[HSE06 ΔSCF on r²SCAN+rVV10 geometries] α-cristobalite SiO₂(101) slab with single (Q3) silanols at a coverage of 4.9 nm⁻², C atom (in a molecule with no bond to the surface; bonded to 3 H and O) of intact adsorbed MeOH, areal coverage of 0.61 per square nanometer (remark: not checked against measurements): core-level C 1s binding-energy shift (relative to C bonded to 3 H and O in gaseous MeOH) = 0.20 eV
[PBEsol ΔSCF on r²SCAN+rVV10 geometries] Ir(111)-(2×2)-O (θ = 1/4, fcc sites), C atom (bonded to H, 2 C and Pt; one of 3 alike) of intact adsorbed Pt(MeCp)Me3, areal coverage of 0.98 per square nanometer (remark: not checked against measurements): core-level C 1s binding-energy shift (relative to C bonded to H, 2 C and Pt in gaseous Pt(MeCp)Me3, 1.42, 1.43 and 2.33 Å from its heavy neighbours, after adding the adsorbate-free surface's work function) = 0.13 eV
[PBEsol ΔSCF on r²SCAN+rVV10 geometries] surface-hydroxylated m-HfO₂(1̄11) (2.3 OH_t and 2.3 OH_br per nm²), C atom (bonded to 3 H and Al, and to Hf of the surface) of intact adsorbed AlMe2(OiPr), areal coverage of 0.76 per square nanometer (remark: not checked against measurements): core-level C 1s binding-energy shift (relative to C bonded to 3 H and Al in gaseous AlMe2(OiPr)) = -1.52 eV
[HSE06 ΔSCF on r²SCAN+rVV10 geometries] a-Al₂O₃ functionalized with OH at 7.2 groups/nm², C atom (bonded to 3 H and Si; C-Si 1.88 Å) of intact adsorbed SiMe2(NMe2)2, areal coverage of 0.90 per square nanometer (remark: not checked against measurements; one small patch, and a learned potential made the glass; the surface is metastable, as it has a lower form): core-level C 1s binding-energy shift (relative to C bonded to 3 H and Si in gaseous SiMe2(NMe2)2) = 0.68 eV
[HSE06 ΔSCF on r²SCAN+rVV10 geometries] bare Si(100), with buckled dimers (p(2×2)), C atom (bonded to 3 H and N; one of 2 alike) of intact adsorbed SiH3(NMe2), coverage 0.85 per nm² (remark: not checked against measurements; at best metastable, as a reacted form is lower): core-level C 1s binding-energy shift (relative to C bonded to 3 H and N in gaseous SiH3(NMe2)) = -0.56 eV
[PBEsol ΔSCF on r²SCAN+rVV10 geometries] clean TiN(100) slab, C atom (bonded to 3 H and C) of intact adsorbed butanal, areal coverage of 0.86 per square nanometer (remark: not checked against measurements; the hole is probably overscreened in this small cell; a charge-transfer final state, so the main line may lie higher): core-level C 1s binding-energy shift (relative to C bonded to 3 H and C in gaseous butanal, after adding the adsorbate-free surface's work function) = -2.00 eV
[r²SCAN ΔSCF on r²SCAN+rVV10 geometries] bare Mo(110), C atom (bonded to 3 H and C; one of 3 alike) of intact adsorbed GaEt3, coverage 0.89 per nm² (remark: not checked against measurements; at best metastable, as a reacted form is lower): core-level C 1s binding-energy shift (relative to C bonded to 3 H and C in gaseous GaEt3, after adding the adsorbate-free surface's work function) = -1.06 eV, initial-state part of the C 1s shift (relative to C bonded to 3 H and C in gaseous GaEt3, after adding the adsorbate-free surface's work function) = 1.13 eV, final-state (screening) part of the C 1s shift (relative to C bonded to 3 H and C in gaseous GaEt3, after adding the adsorbate-free surface's work function) = -2.19 eV
[r²SCAN ΔSCF on r²SCAN+rVV10 geometries] pristine Ru(0001), C atom (bonded to 2 H, N and C; C-N 1.47 Å, C-C 1.52 Å; one of 3 alike) of intact adsorbed Hf(NEtMe)4, areal coverage of 0.63 per square nanometer (remark: not checked against measurements): core-level C 1s binding-energy shift (relative to C bonded to 2 H, N and C in gaseous Hf(NEtMe)4, after adding the adsorbate-free surface's work function) = -0.37 eV, initial-state part of the C 1s shift (relative to C bonded to 2 H, N and C in gaseous Hf(NEtMe)4, after adding the adsorbate-free surface's work function) = 2.20 eV, final-state (screening) part of the C 1s shift (relative to C bonded to 2 H, N and C in gaseous Hf(NEtMe)4, after adding the adsorbate-free surface's work function) = -2.57 eV